DFT results

According to r2SCAN meta-GGA, ZrTiAs (zirconium titanium arsenide) (space group P4/nmm) has a volume per atom of 17.7 Å^3/atom.
At the r2SCAN+U level, Na₂CuNiO₄ (sodium copper nickel oxide) (space group C2/m) shows a net magnetization of 0.00 μB per atom.
At the DFT (PBE) level, Eu2CuBe3Ge4 (space group P-4m2) shows a ΔHf of -0.36 eV per atom.
According to DD-r2SCANH with spin-orbit coupling, LiY2CuTe4 (space group P3m1) has a bandgap difference (lowest direct − fundamental, DD-r2SCANH) of 0.78 eV.